Calculated properties

tetragonal Pb₂TiSiO₆ (space group P4/mmm) was studied in MACE-MPA-0 (machine-learned potential), where its B_0 equals 179 GPa.
LuNbGe4 (space group Amm2) was studied in rev-vdW-DF2, where its density of states within about 0.2 eV of the Fermi energy equals 0.282 states/eV per atom.
orthorhombic HfAl₂ (space group Cmmm) was studied in r2SCAN, where its formation energy from the elements equals -0.5 eV/atom.
monoclinic Ca₂PbBr₆ (space group C2/m) (+2.4% biaxial strain in the (001) plane) was studied in GW (G0W0@PBE), where its theoretical E_g equals 4.9 eV.
trigonal NbWSSe₃ (space group P3m1) (at 8 GPa) was studied in GFN1-xTB (tight binding), where its density of states within about 0.2 eV of the Fermi energy equals 0.791 states/eV per atom.
Within HSE06, stannite Cu₂CdSiTe₄ (+1.5% biaxial strain in the (001) plane, other dimensions held) is found to have a theoretical min. direct gap of 1.179 eV, an energy relative to the unstrained structure of 4.270 meV atom⁻¹ and an average in-plane normal stress (+ tensile, − compressive) of 1.563 GPa.
CrMo3Ru2 (space group R-3m) (+2.4% biaxial strain in the (11-20) plane) was studied in MACE-MPA-0 (machine-learned potential) (remark: without LO-TO splitting), where its highest-frequency Γ mode without LO–TO splitting equals 219 cm⁻¹.
Within PET-MAD-S 1.6 (machine-learned potential), CaMg2H6 (space group P4/mmm) (+1.6% biaxial strain in the (110) plane) is found to have a volume of 12 Å3/atom.
Within r2SCAN, monoclinic ZrTi₂O₆ (space group Cm) is found to have a static dielectric constant of 34.
Within r2SCAN, cubic IrRhZnGa (space group F4̄3m) (+3% biaxial strain in the (110) plane) is found to have a crystal density of 12.81 g cm⁻³, an average nearest-neighbour interatomic distance of 2.576 angstrom, a minimum first-shell coordination distance d_min of Ga of 2.572 angstrom, a longest center-to-vertex distance in the Ga coordination polyhedron of 2.683 angstrom and an out-of-plane strain ε_⊥ for the (110) orientation of -2.484 %.
Within AM05, tetragonal NaMg₂AlS₄ (space group I4̄2m) is found to have a theoretical min. direct gap of 3.411 eV.
tetragonal MgVGe (space group P4/nmm) was studied in optPBE-vdW, where its density of states within about 0.2 eV of the Fermi energy equals 0.570 states/eV per atom.